DFT results

Crystal & Space group & System & Functional & Remark & Result & observed \\
\hline
Y6BiO12 & R-3 & -2.4% uniaxial strain along [0001] & MACE-MPA-0 (machine-learned potential) & - & lowest optical-branch frequency at the BZ center (negative for an imaginary mode) 108.8 cm^-1 & - \\
tetragonal FeGa$_{3}$ & P4$_{2}$/mnm, tetragonal & at the lattice parameters of OsGa$_{3}$ & LDA & - & calculated minimum direct band gap 0.705 eV & - \\
rhombohedral ordered Zn$_{0.75}$Cd$_{0.25}$ & R$\bar{3}$m, rhombohedral & - & r2SCAN & doubtful & DOS within ~0.2 eV of E$_{F}$ 0.331 states/eV per atom; ⟨v$_{F}$⟩ 10.75 10⁵ m/s & - \\
zinc blende CdSe & - & uniaxial strain ∥ [111]: -1.6% & r2SCAN & - & orientation-averaged phonon thermal conductivity at 300 K 8.396 W/(m K); in-plane (⊥ c) lattice thermal conductivity at 300 K 8.426 W/(m K); lattice thermal conductivity parallel to c (300 K) 8.335 W/(m K); average κ$_{L}$ at 300 K (isotopically pure) 8.710 W/(m K) & unstrained CdSe (P63mc): thermal conductivity = 0.063 W/(cm K) (300 K); unstrained CdSe (hexagonal, point group 6mm, P63mc): thermal conductivity = 6.2 W/(m K) (single crystal, in the basal plane, 293 K), thermal conductivity = 6.9 W/(m K) (single crystal, along c, 293 K) \\
tetragonal Ca$_{3}$In$_{2}$O$_{6}$ & I4/mmm, tetragonal & - & vdW-DF2 & - & lowest optical-branch frequency at the BZ center (negative for an imaginary mode) -161.1 cm^-1 & - \\
FeNbF6 & Fm-3m & - & r2SCAN & doubtful: the run may have ended in a false, metastable or unconverged electronic or spin state & lowest optical-branch frequency at the BZ center (negative for an imaginary mode) -878.3 cm^-1 & - \\
Rh2CuPb & Fm-3m & - & HSE06 & - & calculated band gap E$_{g}$ 0.00 eV & - \\
monoclinic Ge$_{3}$Ni$_{2}$O$_{8}$ & C2/m, monoclinic & - & r2SCAN & doubtful & directionally averaged hole effective mass (harmonic mean) 1.854 m₀ & - \\